Calculated properties

DFT (r2SCAN) predicts that Gd5As2O10I (C2/m) (at 600 K) has a median mean free path of heat carriers of 4.7 nm, a median vg of heat-carrying phonons of 2.3 km s⁻¹ and a κ-weighted median phonon relaxation time of 2.3 ps.
r²SCAN+rVV10 gives CdHg2Te2S (Cmc2_1, #36) (calculated at 300 K) a median mean free path of heat carriers of 5.9 nm, a median vg of heat-carrying phonons of 1.2 km s⁻¹ and a κ-weighted median phonon relaxation time of 3.7 ps.
DFT (r2SCAN) gives MgCa2O3 (P-3m1, #164) (calculated at 600 K) a median mean free path of heat carriers of 5.8 nm, a median vg of heat-carrying phonons of 4.5 km s⁻¹ and a κ-weighted median phonon relaxation time of 1.2 ps.
DFT (r2SCAN) predicts that NaSr3TaO6 (R-3c) (at 300 K) has a median mean free path of heat carriers of 33 nm, a median vg of heat-carrying phonons of 2.9 km s⁻¹ and a κ-weighted median phonon relaxation time of 9.4 ps.
DFT (r2SCAN) predicts that PtZrGe (F-43m, #216) (calculated at 600 K) has a median mean free path of heat carriers of 29 nm, a median vg of heat-carrying phonons of 2.4 km s⁻¹ and a κ-weighted median phonon relaxation time of 9.8 ps.
DFT (r2SCAN) gives ZnAl2Se2S2 (C2) (at 600 K) a median mean free path of heat carriers of 68 nm, a median vg of heat-carrying phonons of 2.8 km s⁻¹ and a κ-weighted median phonon relaxation time of 22 ps.
DFT (r2SCAN) gives EuLi2GeS4 (I-42m, #121) (calculated at 300 K) a median mean free path of heat carriers of 19 nm, a median vg of heat-carrying phonons of 2.3 km s⁻¹ and a κ-weighted median phonon relaxation time of 7.2 ps.
DFT (r2SCAN) predicts that NbULiO6 (P2_1/c, #14) (calculated at 300 K) has a median mean free path of heat carriers of 25 nm, a median vg of heat-carrying phonons of 2.5 km s⁻¹ and a κ-weighted median phonon relaxation time of 7.3 ps.
DFT (r2SCAN) predicts that VCu3TeS3 (R3m, #160) (calculated at 300 K) has a median mean free path of heat carriers of 110 nm, a median vg of heat-carrying phonons of 2.1 km s⁻¹ and a κ-weighted median phonon relaxation time of 50 ps.
DFT (r2SCAN) predicts that Y15GdO24 (C2, #5) (calculated at 300 K) has a median mean free path of heat carriers of 130 nm, a median vg of heat-carrying phonons of 3.4 km s⁻¹ and a κ-weighted median phonon relaxation time of 29 ps.
r²SCAN+rVV10 gives BaSr3Sb2O (I4mm) (at 600 K) a median mean free path of heat carriers of 12 nm, a median vg of heat-carrying phonons of 2.1 km s⁻¹ and a κ-weighted median phonon relaxation time of 5.2 ps.
DFT (r2SCAN) predicts that barium tetragermanate (P321, #150) (calculated at 300 K) has a median mean free path of heat carriers of 27 nm, a median vg of heat-carrying phonons of 2.3 km s⁻¹ and a κ-weighted median phonon relaxation time of 8.7 ps.